{"compound": "SrTiO₃ in the perovskite structure with 3 La and 3 Al substituting for Sr and Ti, respectively, per 8 f.u.", "system": "single SQS, relaxed to zero stress", "method": "r2SCAN+rVV10", "remark": "not checked against measurements", "formation energy relative to 0.625 perovskite SrTiO₃ + 0.375 perovskite LaAlO₃ [meV per formula unit]": 46.5}